We ran DFT (r2SCAN) on the (111̄) surface plane of RhMn₃As₄ (space group P2/m) and found that its vacuum work function is 4.78 eV.
When the (101̄1) surface plane of WV₇ (space group R3̄m) is calculated with DFT (r2SCAN), the vacuum work function is 3.66 eV.
When the (021) surface of Zr4Zn2O (space group Pbam) is calculated with DFT (r2SCAN), the vacuum work function is 3.54 eV.
We ran r2SCAN+rVV10 on the (100) surface plane of C15b Ni₄MgLa (spin polarization neglected) and found that its vacuum work function is 3.85 eV.